Calculated properties

At the r²SCAN+rVV10 level, C12H12CdN10O2 [P21/c] shows a shear modulus of 11.0 GPa, a Young's modulus of 29.1 GPa, a Poisson ratio of 0.32, a density of 2.07 g/cm³, a hydrostatic bulk modulus of 26.7 GPa and a universal anisotropy index of 1.5.